Calculated properties

GGA-PBE run on ClLi (space group Pm-3m, no. 221) finished: mean clamped-ion dielectric constant = 3.103, n_avg (long-wavelength limit, mean over directions) = 1.762, birefringence Δn (ne − no) = 0.000 [experiment: ClLi (Fm-3m): refractive index 1.662 (at 589 nm, 298 K); ClLi (phase not stated): electronic permittivity 2.68 (squared refractive index extrapolated from visible to infinite wavelength)]
HSE06@PBE run on Ge3O8Sn5 (space group Imm2, no. 44), +1.5% biaxial strain in the (001) plane finished: calculated lowest direct band-gap energy E_dir = 1.318 eV
PBE+D3(BJ) run on GeSn3S5Se3 (space group Pm), +1.6% biaxial strain in the (001) plane, other dimensions held finished: electron effective mass = 0.21 m₀
r²SCAN run on BaSrV4O8 (space group P21) finished: net magnetic moment μ = 0.57 μB per atom
HSE06@PBE run on Ge2HfO8Zr (space group Pmm2, no. 25), at 4 GPa finished: calculated bandgap energy = 2.56 eV
PBE+D3(BJ) run on PbSiP2 (space group P3m1), -1.5% biaxial strain in the (0001) plane, other dimensions held finished: average nearest-neighbor distance ⟨dNN⟩ = 2.337 Å, minimum distance from Si to its nearest neighbors = 2.203 Å, maximum first-shell bond length around silicon = 2.319 Å
PBE0@PBE run on AlB2In3N6 (space group Cm, no. 8), at 2.5 GPa finished: calculated bandgap energy = 2.44 eV
GGA-PBEsol run on CuMgZn (space group Imma, no. 74), +0.8% biaxial strain in the (001) plane finished: volume per atom = 14.9 Å³ per atom